{"formula": "TiSiC2", "sg": "Cm", "xc": "GGA-PBEsol", "energy of formation [eV/atom]": -0.08}
{"formula": "AuInO2", "sg": "#166", "xc": "MACE-MPA-0 (machine-learned potential)", "energy of formation [eV/atom]": -1.11}
{"formula": "SrCaTiSnO6", "sg": "#82", "xc": "GGA-PBEsol", "remark": "doubtful: it includes the strain energy of another functional's geometry", "energy of formation [eV/atom]": -2.75}
{"formula": "GeHf5N8", "sg": "#82", "xc": "GGA-PBE", "energy of formation [eV/atom]": -1.21}
{"formula": "TaWS2Se2", "sg": "#156", "xc": "LDA", "energy of formation [eV/atom]": -0.93}
{"formula": "TiNbW2Co8", "sg": "#156", "xc": "vdW-DF-cx", "remark": "doubtful: it includes the strain energy of another functional's geometry", "energy of formation [eV/atom]": -0.16}
{"formula": "Ti5C2N3", "sg": "#139", "xc": "PET-OMat-S (machine-learned potential)", "energy of formation [eV/atom]": -1.45}
{"formula": "Ir2Cu3Al3", "sg": "C2/m", "xc": "SCAN", "remark": "doubtful: it includes the strain energy of another functional's geometry", "energy of formation [eV/atom]": -0.52}
{"formula": "Pb3HfTi2O9", "sg": "Cmmm", "xc": "GGA-PBE", "remark": "doubtful: it includes the strain energy of another functional's geometry", "energy of formation [eV/atom]": -2.43}
{"formula": "AgAu3Se2", "sg": "#166", "xc": "LAK", "remark": "doubtful: it includes the strain energy of another functional's geometry", "energy of formation [eV/atom]": 0.14}
{"formula": "Zn8S7Se", "sg": "P3m1", "xc": "PW91", "remark": "doubtful: it includes the strain energy of another functional's geometry", "energy of formation [eV/atom]": -0.80}
{"formula": "CdI2-type rhodium ditelluride", "xc": "r2SCAN+rVV10", "remark": "doubtful: it includes the strain energy of another functional's geometry", "energy of formation [eV/atom]": -0.44}
{"formula": "WTi3Si4", "sg": "#6", "xc": "r²SCAN", "remark": "doubtful: it includes the strain energy of another functional's geometry", "energy of formation [eV/atom]": -0.58}
{"formula": "Ba3ZrTi2O9", "sg": "#38", "xc": "MACE-MPA-0+D3(BJ) (machine-learned potential)", "energy of formation [eV/atom]": -3.35}
{"formula": "ordered Ge0.2Si0.8C", "sg": "#160", "xc": "PET-MAD-S 1.6 (machine-learned potential)", "energy of formation [eV/atom]": -0.20}
{"formula": "MgDy4Co", "sg": "#216", "xc": "GGA-PBE", "energy of formation [eV/atom]": -0.15}